Calculations on a 2D sheet of LaPtI in P-3m1, #164 (number of layers: 2) with r2SCAN+D3(BJ) yield a cleavage energy of 0.25 J/m². Calculations on a sheet of ZrPt2S2Se4 in Cm (2 layers) with rVV10 yield a cleavage energy of 0.46 J/m². Calculations on a 2D sheet of Hf3Ti2Se10 in C2/m, #12 (1-layer slab) with rVV10 yield a cleavage energy of 0.40 J/m². Calculations on a 2D sheet of AuAsTe in Pca2_1, #29 (number of layers: 2) with rVV10 yield a cleavage energy of 0.50 J/m².